Calculated properties

- tetragonal PbTb5Te4 [No. 87]: r2SCAN+rVV10 (remark: 4f moments left out) total magnetic moment per atom 0.00 μB/atom